DFT results

We ran TASK on V_Ga near the Al2SiO5/(0001)-oriented GaN interface (6.1 Å into the GaN from interface 1, the Ga face, (0001), of GaN against Al2SiO5, at a site bonded to 4 N) (remark: one site in one model; the defect moves or rebonds away from this site; not converged with the cell's size; an unsure charge correction; the same calculation in HSE06 missed its lab check) and found that its defect effective U parameter centered on charge state +3 is 0.99 eV. We ran TASK on the C_Si defect near the SiO2/4H-SiC(11-20) interface after nitridation of the SiO2 (2.3 Å into the 4H-SiC from interface 1, at a site bonded to 3 C + 1 N) (remark: one site in one model; the same calculation in HSE06 missed its lab check) and found that its defect effective U parameter centered on charge state 0 is 3.35 eV and its defect effective U parameter centered on charge state -1 is 0.22 eV. We ran r2SCAN on interstitial H near the interface of SiO2 on relaxed Si0.5Ge0.5(001) (1.0 Å into the amorphous SiO2 from interface 2, bonded to 1 Ge + 1 Si at charge +1, bonded to 1 Si at charge -1) (remark: one site in one model; the same calculation in HSE06 missed its lab check) and found that its defect effective U parameter centered on charge state 0 is -0.02 eV. When an As vacancy near the interface of Al2O3 on As-terminated GaAs(001) (3.6 Å into the GaAs from interface 1, the upper As-terminated (001) face of GaAs against Al2O3, at a site bonded to 4 Ga) is calculated with r2SCAN (remark: one site in one model; the defect moves or rebonds away from this site; not converged with the cell's size; the same calculation in HSE06 missed its lab check), the defect effective U parameter centered on charge state -1 is 0.64 eV and the defect effective U parameter centered on charge state -2 is -0.14 eV. When near-interfacial O_i defect in an a-Al2O3/a-InGa3Zn2O8 stack (0.8 Å into the amorphous InGa3Zn2O8 from interface 1, bonded to 1 O + 1 Zn at charge +1, bonded to 1 Al + 1 Ga + 1 Zn at charge -2) is calculated with HISS (remark: one site in one model; includes a wider rearrangement of the stack; the defect moves or rebonds away from this site; its depth differs with its charge; the same calculation in HSE06 missed its lab check), the defect effective U parameter centered on charge state 0 is 0.82 eV. We ran HISS on O interstitial near the Al2O3–Si(001) interface (1.9 Å into the Si from interface 2, the lower (001) face of Si against Al2O3, bonded to 2 Si at charge 0, bonded to 2 Si at charge -2) (remark: one site in one model; includes a wider rearrangement of the stack; its rebonding leaves an atom further out short of a bond; not converged with the cell's size; its depth differs with its charge; the same calculation in HSE06 missed its lab check) and found that its defect effective U parameter centered on charge state -1 is 0.05 eV. We ran HSE06 on interstitial O near the interfaces of the HfO2/SiO2 stack on Si(001) (0.1 Å into the amorphous SiO2 from interface 2, the first interface of SiO2 with HfO2, bonded to 1 Hf + 1 O + 1 Si at charge 0, bonded to 1 Hf + 1 Si at charge -2) (remark: one site in one model; the defect moves or rebonds away from this site; its depth differs with its charge; this method missed its lab check) and found that its defect effective U parameter centered on charge state -1 is -2.11 eV. We ran HISS on C occupying one Si site near the interface between (0001)-oriented 4H-SiC and its Al2O3 overlayer (1.0 Å into the 4H-SiC from interface 1, the Si face, (0001), of 4H-SiC against Al2O3, at a site bonded to 3 C + 1 O) (remark: one site in one model; includes a wider rearrangement of the stack; the same calculation in HSE06 missed its lab check) and found that its defect effective U parameter centered on charge state +1 is -0.42 eV and its defect effective U parameter centered on charge state 0 is 3.98 eV. We ran DD-PBE0 on O at an interstitial site in amorphous In-Ga-Zn oxide (In:Ga:Zn = 3:1:2 at. ratio) (at a site where it rests at charge 0 as a peroxide ion, with O bonded to Zn at 1.99 Å, In at 2.29 Å, In at 2.36 Å, and O bonded to In at 2.15 Å, In at 2.48 Å) (remark: a learned potential made the glass; not checked against measurements, and a related check on crystals missed; a single hole may be bound too weakly; one site in one model) and found that its effective two-electron correlation energy (U_eff) is -0.57 eV. We ran r2SCAN on the oxygen vacancy near the interface between HfO2 and Ga-terminated GaAs(001) (0.4 Å into the amorphous HfO2 from interface 2, the lower cation-terminated (001) face of GaAs against HfO2, at a site bonded to 2 Ga + 1 Hf) (remark: one site in one model; a lower structure may be missing; the same calculation in HSE06 missed its lab check) and found that its defect effective U parameter centered on charge state +1 is -0.52 eV. When V_Ga near the SiO2/(1-100)-oriented GaN interface (3.4 Å into the GaN from interface 2, at a site bonded to 4 N) is calculated with HISS (remark: one site in one model; the defect moves or rebonds away from this site; not converged with the cell's size; the same calculation in HSE06 missed its lab check), the defect effective U parameter centered on charge state +3 is 0.84 eV. When a Si vacancy near the interface of HfO2/SiO2 on Si0.75Ge0.25(001) strained to Si (7.3 Å into the Si0.75Ge0.25 from interface 4, the lower (001) face of Si0.75Ge0.25 against SiO2, at a site bonded to 1 Ge + 3 Si) is calculated with HISS (remark: one site in one model; a nearby site is lower; a lower state of another sort isn't counted; includes a wider rearrangement of the stack; the carrier is trapped on other atoms nearby; not converged with the cell's size; the same calculation in HSE06 missed its lab check), the defect effective U parameter centered on charge state 0 is 0.51 eV. When interstitial O2 in a-InGaZnO with In:Ga:Zn = 2:1:2 (at a site beside a void where it rests at charge 0 as a triplet O2 molecule, with O bonded to no metal, and O bonded to no metal) is calculated with HISS (remark: a learned potential made the glass; not checked against measurements, and a related check on crystals missed; one site in one model; includes a lasting rearrangement of the glass), the effective two-electron correlation energy (U_eff) is -0.77 eV. When interstitial O near the interface of a-SiO2 on a-InGaZnO4 (interface model 2) (1.1 Å into the amorphous SiO2 from interface 2, bonded to 1 In + 1 O at charge +1, bonded to 3 In at charge -2) is calculated with TASK (remark: one site in one model; includes a wider rearrangement of the stack; the defect moves or rebonds away from this site; not converged with the cell's size; the same calculation in HSE06 missed its lab check), the defect effective U parameter centered on charge state -1 is -1.08 eV. We ran TASK on near-interfacial O_i defect in an a-HfO2/a-Al2O3 stack (0.9 Å into the amorphous Al2O3 from interface 2, bonded to 2 O at charge +2, bonded to 2 Al + 2 Hf at charge -2) (remark: one site in one model; the defect moves or rebonds away from this site; not converged with the cell's size; its depth differs with its charge; the same calculation in HSE06 missed its lab check) and found that its defect effective U parameter centered on charge state +1 is -0.22 eV. When an H interstitial near the interface of pseudomorphic Al0.25Ga0.75As with GaAs(001) (5.6 Å into the Al0.25Ga0.75As from interface 1, bonded to 1 As + 1 Ga at charge +1, bonded to 1 Al at charge -1) is calculated with HISS (remark: one site in one model; its depth differs with its charge; the same calculation in HSE06 missed its lab check), the defect effective U parameter centered on charge state 0 is -1.00 eV. When a missing arsenic atom near the interface of In0.5Ga0.5As coherently grown on InP(001) (3.7 Å into the In0.5Ga0.5As from interface 1, at a site bonded to 2 Ga + 2 In) is calculated with HISS (remark: one site in one model; not converged with the cell's size; the same calculation in HSE06 missed its lab check), the defect effective U parameter centered on charge state 0 is -0.06 eV and the defect effective U parameter centered on charge state -1 is 0.50 eV. We ran r2SCAN on gallium vacancy near the heterointerface of pseudomorphic Al0.5Ga0.5N grown on GaN(0001) (3.6 Å into the GaN from interface 1, the Ga face, (0001), of GaN against Al0.5Ga0.5N, at a site bonded to 4 N) (remark: one site in one model; the same calculation in HSE06 missed its lab check) and found that its defect effective U parameter centered on charge state -1 is 0.40 eV and its defect effective U parameter centered on charge state -2 is 0.41 eV. When oxygen interstitial defect in a-In-Zn-O, In/Zn = 5/1 (at a site where it rests at charge 0 as a peroxide ion, with O bonded to In at 2.12 Å, In at 2.19 Å, and O bonded to In at 2.18 Å, In at 2.42 Å) is calculated with HISS (remark: a learned potential made the glass; not checked against measurements, and a related check on crystals missed; a single hole may be bound too weakly; one site in one model), the effective two-electron correlation energy (U_eff) is -1.67 eV. We ran HISS on interstitial O in amorphous In-Ga-Zn oxide (In:Ga:Zn = 1:2:1) (at a site where it rests at charge 0 as a peroxide ion, with O bonded to In at 2.11 Å, Zn at 2.11 Å, and O bonded to Ga at 1.85 Å, In at 2.32 Å) (remark: a learned potential made the glass; not checked against measurements, and a related check on crystals missed; a single hole may be bound too weakly; one site in one model) and found that its effective two-electron correlation energy (U_eff) is -0.36 eV. When N replacing O near the interface of an amorphous Al2O3 layer on amorphous InGaZnO4 (1.4 Å into the amorphous Al2O3 from interface 2, at a site bonded to 3 Al) is calculated with HISS (remark: one site in one model; includes a wider rearrangement of the stack; not converged with the cell's size; an unsure charge correction; the same calculation in HSE06 missed its lab check), the defect effective U parameter centered on charge state +4 is 1.98 eV and the defect effective U parameter centered on charge state +3 is -1.43 eV. When an O vacancy near the interface of nitrided SiO2 on Si0.75Ge0.25(110) strained to Si (3.4 Å into the amorphous SiO2 from interface 1, at a site bonded to 2 Si) is calculated with TASK (remark: one site in one model; the same calculation in HSE06 missed its lab check), the defect effective U parameter centered on charge state +1 is -1.66 eV. When an O vacancy near the interface of amorphous ZrO2 on amorphous Al2O3 (3.2 Å into the amorphous ZrO2 from interface 1, at a site bonded to 3 Zr) is calculated with r2SCAN (remark: one site in one model; a lower structure may be missing; the same calculation in HSE06 missed its lab check), the defect effective U parameter centered on charge state +1 is 0.00 eV. When interstitial Si near the interface of SiO2 on Si3N4 (6.6 Å into the amorphous Si3N4 from interface 2, bonded to 4 N at charge +4, bonded to 1 H + 2 N + 1 Si at charge -2) is calculated with TASK (remark: one site in one model; includes a wider rearrangement of the stack; its rebonding leaves an atom further out short of a bond; the defect moves or rebonds away from this site; not converged with the cell's size; its depth differs with its charge; the same calculation in HSE06 missed its lab check), the defect effective U parameter centered on charge state 0 is 1.44 eV. When a near-interfacial F_i defect in the SiO2-on-Si(001) structure (model #2) (1.3 Å into the Si from interface 1, bonded to 2 Si at charge +1, bonded to 1 Si at charge -1) is calculated with HSE06 (remark: one site in one model; includes a wider rearrangement of the stack; its rebonding leaves an atom further out short of a bond; the defect moves or rebonds away from this site; its depth differs with its charge; this method missed its lab check), the defect effective U parameter centered on charge state 0 is -0.24 eV. We ran HISS on near-interfacial O_i defect in an a-Al2O3/a-SiO2 stack (5.5 Å into the amorphous Al2O3 from interface 2, bonded to 1 O at charge +2, bonded to 2 Al at charge -2) (remark: one site in one model; includes a wider rearrangement of the stack; not converged with the cell's size; an unsure charge correction; the same calculation in HSE06 missed its lab check) and found that its defect effective U parameter centered on charge state +1 is 1.45 eV. We ran HISS on C on Hf's site near the interface of monoclinic HfO2(001) on amorphous SiO2 (0.4 Å into the monoclinic HfO2 from interface 2, at a site bonded to 7 O) (remark: one site in one model; includes a wider rearrangement of the stack; its depth differs with its charge; the same calculation in HSE06 missed its lab check) and found that its defect effective U parameter centered on charge state -1 is -1.89 eV. We ran r2SCAN on Zn on Hf's site near the interface of amorphous HfO2 on amorphous InGa3Zn2O8 (0.1 Å into the amorphous InGa3Zn2O8 from interface 1, at a site bonded to 6 O) (remark: one site in one model; includes a wider rearrangement of the stack; not converged with the cell's size; its depth differs with its charge; the same calculation in HSE06 missed its lab check) and found that its defect effective U parameter centered on charge state -1 is 0.25 eV. When oxygen vacancy (V_O) in the vicinity of the Al2O3/In0.5Ga0.5As(110) interface (0.3 Å into the amorphous Al2O3 from interface 1, the upper (110) face of In0.5Ga0.5As against Al2O3, at a site bonded to 2 Al + 1 Ga) is calculated with r2SCAN (remark: one site in one model; includes a wider rearrangement of the stack; the carrier is trapped on other atoms nearby; not converged with the cell's size; a lower structure may be missing; the same calculation in HSE06 missed its lab check), the defect effective U parameter centered on charge state +1 is 0.28 eV. When interstitial O in amorphous In-Ga oxide (In:Ga = 1:5) (at a site where it rests at charge 0 as a peroxide ion, with O bonded to Ga at 1.97 Å, Ga at 2.01 Å, and O bonded to Ga at 1.92 Å, Ga at 2.02 Å) is calculated with HSE06 (remark: a learned potential made the glass; not checked against measurements, and a related check on crystals missed; a single hole may be bound too weakly; one site in one model; includes a lasting rearrangement of the glass; a lower form of another sort isn't counted), the effective two-electron correlation energy (U_eff) is -1.77 eV. We ran HISS on H interstitial near the HfO2–Ge(001) interface (2.3 Å into the Ge from interface 2, the lower (001) face of Ge against HfO2, bonded to 2 Ge at charge +1, bonded to 1 Ge at charge -1) (remark: one site in one model; its depth differs with its charge; the same calculation in HSE06 missed its lab check) and found that its defect effective U parameter centered on charge state 0 is -1.33 eV. We ran TASK on near-interfacial V_O in an amorphous La2O3/SiO2 bilayer, both layers amorphous (0.1 Å into the amorphous SiO2 from interface 2, at a site bonded to 2 La + 1 Si) (remark: one site in one model; a nearby site is lower; a lower state of another sort isn't counted; includes a wider rearrangement of the stack; not converged with the cell's size; the same calculation in HSE06 missed its lab check) and found that its defect effective U parameter centered on charge state +1 is -0.89 eV.